{"formula": "La₂Y₂Lu₂O₉", "sg": "P3̄m1", "case": "Zr atom occupying an Y lattice site (ZrY), 1/6 substitution", "xc": "DFT (PBEsol)", "total magnetization of the cell [Bohr magnetons]": 1, "maximum atom-resolved spin moment [Bohr magnetons]": 0.064}
{"formula": "In₃Ga₄AlSb₈", "sg": "Pm", "case": "Pb atom occupying an In lattice site (PbIn) (site 1 of 3), 1/6 substitution", "xc": "HSE06 hybrid DFT", "calculated HOMO-LUMO energy gap ΔE_HL [eV]": 0.000}
{"formula": "Hg2Zn3S5", "sg": "Imm2", "case": "(010) surface, 9.9 Å film", "xc": "HSE06 hybrid DFT", "surface energy per unit area [J m⁻²]": 0.26}
{"formula": "B2 RuAl", "sg": "Pm3̄m", "case": "In atom occupying a Ru lattice site (InRu), 1/16 substitution", "xc": "r2SCAN+rVV10", "remark": "doubtful: it includes the strain energy of another functional's geometry", "ΔE_sub [eV]": 0.94}
{"formula": "In₃Se₄", "sg": "R3̄m", "case": "Ir atom occupying an In lattice site (IrIn) (6-fold site), 1/12 substitution", "xc": "rVV10", "remark": "doubtful", "ΔE_sub [eV]": 1.00}
{"formula": "Ta2MoFe", "sg": "Fm-3m", "case": "(110) surface, 6.6 Å film", "xc": "r2SCAN meta-GGA", "remark": "doubtful", "surface energy per unit area [J m⁻²]": 3.03}
{"formula": "PbO₂", "sg": "C2/m", "case": "(001) face, 8.4 Å slab", "xc": "DFT-LDA", "remark": "doubtful: it includes the strain energy of another functional's geometry", "surface energy per unit area [J m⁻²]": 0.94}
{"formula": "TaV₂Ge₆", "sg": "C222", "case": "Hf atom occupying a vanadium lattice site (Hf_V), 1/8 substitution", "xc": "r2SCAN meta-GGA", "cell parameter a [Å]": 4.893, "b-axis lattice constant [Å]": 8.428, "lattice parameter c [Å]": 6.662, "average distance from the impurity site to the 10 nearest atoms [Å]": 2.795, "per-atom volume change ΔV/V_0 [%]": 1.692}
{"formula": "BaCuO₂", "sg": "P3₁21", "xc": "OFR2", "DOS near E_F (about ±0.4 eV) [states/eV per atom]": 0.548}
{"formula": "beta-KP₂SbSe₆", "sg": "P2₁", "case": "Sr atom occupying a K lattice site (SrK), 1/4 substitution", "xc": "r2SCAN meta-GGA", "ΔE_sub [eV]": -1.07}
{"formula": "CsCo3O6", "sg": "C2/m", "xc": "HSE06 hybrid DFT", "magnetization M [Bohr magnetons per atom]": 0.20}
{"formula": "In₄Bi", "sg": "C2/m", "case": "(001) face, 11.0 Å slab", "xc": "DFT (PBEsol)", "E_vac − E_F [eV]": 3.96}
{"formula": "YCo₂P₂", "sg": "P3̄m1", "case": "neutral P monovacancy (VP), 30-atom simulation cell, with respect to the elemental phases", "xc": "r2SCAN meta-GGA", "E_form [eV]": 4.52}
{"formula": "Hf3Mn2Fe", "sg": "P4/mmm", "case": "(101) surface, 11.8 Å film", "xc": "HSE06 hybrid DFT", "magnetization M [Bohr magnetons per atom]": 0.53}
{"formula": "La₂CoMnO₆", "sg": "R3̄", "xc": "PBEsol+DMFT", "maximum dynamically screened moment of a d shell in the paramagnetic state [Bohr magnetons]": 2.971, "largest unscreened (instantaneous) d-shell local moment [Bohr magnetons]": 3.158}
{"formula": "CoPt₃", "sg": "Pm3̄m", "case": "(111) face, 4.4 Å slab", "xc": "DFT (PBEsol)", "surface energy per unit area [J m⁻²]": 1.95}